1. Hf<sub>2</sub>VSnS<sub>8</sub> in P2/m, No. 10, neutral sulfur vacancy (Vac<sub>S</sub>) (next to 1 Hf and 2 V), 36-atom cell: r²SCAN net spin moment of the cell 5 μB, largest spin moment on one atom 1.861 μB
2. Ti2Ag3Al3 in Pmmm: r²SCAN density of states within about 0.4 eV of the Fermi level 0.660 states/eV per atom
3. FePtCu2 in I-4m2: r²SCAN energy of formation -0.13 eV/atom
4. Y<sub>2</sub>Al<sub>3</sub>Si<sub>2</sub> in C2/m, No. 12, tantalum replacing yttrium (Ta<sub>Y</sub>), 1 in 8: r2SCAN+SOC (remark: doubtful: it includes the strain energy of another functional's geometry) substitution energy 2.08 eV
5. MgCd<sub>2</sub>SSe<sub>2</sub> in Imm2, No. 44, arsenic replacing selenium (As<sub>Se</sub>), 1 in 10: HSE06 substitution energy 2.54 eV
6. Mg<sub>4</sub>Cu<sub>5</sub>Zn in P4/mmm, No. 123, neutral magnesium antisite on the zinc site (Mg<sub>Zn</sub>), 40-atom cell, from the pure elements: r²SCAN defect formation energy 0.10 eV
7. perovskite YGaO3 in Pnma: HSE03+SOC computed band gap 5.57 eV
8. Mo<sub>4</sub>Al<sub>3</sub> in I4/mmm, No. 139, iron replacing molybdenum (Fe<sub>Mo</sub>) (next to 6 Al and 8 Mo), 1 in 20: MACE-MPA-0 (machine-learned potential) substitution energy 0.35 eV
9. Pb<sub>6</sub>S<sub>5</sub> in C2/m, No. 12, indium replacing lead (In<sub>Pb</sub>) (site 2 of 2), 1 in 18: HSE06 computed gap between filled and empty levels 0.000 eV
10. Sc<sub>5</sub>Te<sub>3</sub> in P6<sub>3</sub>/mcm, No. 193, titanium replacing scandium (Ti<sub>Sc</sub>) (5-fold site), 1 in 20: SG4 density of states within about 0.4 eV of the Fermi level 0.911 states/eV per atom
11. Cd3Hg3S2Te4 in Pm, neutral Te vacancy (site 2 of 4), 24-atom cell: HSE06 computed widest gap near the Fermi level 0.715 eV, computed gap between filled and empty levels 0.715 eV
12. Ba<sub>4</sub>Rh<sub>2</sub>Ag in I-42d, No. 122: TM density of states within about 0.4 eV of the Fermi level 0.498 states/eV per atom
13. Hf3PtAl3Ge2 in P31m, neutral Hf vacancy, 27-atom cell, from the pure elements: PET-OMAD-S (machine-learned potential) defect formation energy 1.72 eV
14. V<sub>2</sub>CdBr<sub>6</sub>, isolated sheet: HISS electron affinity 2.93 eV
15. Hg<sub>2</sub>Zn<sub>3</sub>Te<sub>5</sub> in Cm, No. 8, gold replacing mercury (Au<sub>Hg</sub>) (site 1 of 2), 1 in 6: mBEEF computed widest gap near the Fermi level 0.443 eV, computed gap between filled and empty levels 0.000 eV
16. Ta<sub>3</sub>MoS<sub>6</sub>Se<sub>2</sub> in Imm2, No. 44: r2SCAN+SOC density of states within about 0.4 eV of the Fermi level 0.489 states/eV per atom